DFT results

Crystal  Space group  System  Functional  Closest silicon–oxygen distance, charge state +2 [Å]  Distance of the Si atom from the lattice site, charge +2 [Å]  Closest silicon–oxygen distance, charge state +1 [Å]  Distance of the Si atom from the lattice site, charge +1 [Å]
HfZrO4  Cmmm  Si on Zr's site  r²SCAN  1.73  0.30  1.81  0.13